First-principles data

PBEsol run on TiAl7 intermetallic (space group C2/m, #12), neutral Ti self-interstitial, simulation box of 32 atoms (remark: doubtful: the result may have an error that comes from the set-up or the analysis) finished: maximum atomic displacement in the host lattice = 3.958 Å